Simulation summary

TiIr2In (space group I4/mmm)
functional: DFT (PBEsol)
K0: 233 GPa